Simulation summary

RbKZn₂F₆ (Fm3̄m) by HLE17 => electron effective mass 0.52 m_e
InGa₃AlP₅ (R3m) by r²SCAN (remark: doubtful) => electron effective mass 0.15 m_e
LiCd₂AlSe₄ (I4̄2m) by GGA-PBEsol => electron effective mass 0.16 m_e
HgGaF₄ (P1̄) by r2SCAN+D3(BJ) (remark: doubtful) => electron effective mass 0.72 m_e